Simulation summary

monoclinic HfO$_2$($\bar{1}$11) chlorinated to 2.3 Cl/nm² at terminal sites and 6.9 Cl/nm² at bridging sites, tetrakis(tert-butoxo)hafnium adsorbed, simulation cell cross-section 1.31 nm²
functional: transition-state theory on rev-vdW-DF2//r2SCAN+rVV10
remark: not checked against measurements; includes the strain of a crowded layer
k$_B$ T² d ln k$_{des}$/dT for molecular desorption at 250 °C: 0.77 eV
log10 of the rate constant for non-dissociative desorption in s⁻¹ at 150 °C: 10.0
log10 of the rate constant for non-dissociative desorption in s⁻¹ at 250 °C: 11.8
log10 of the rate constant for non-dissociative desorption in s⁻¹ at 350 °C: 12.9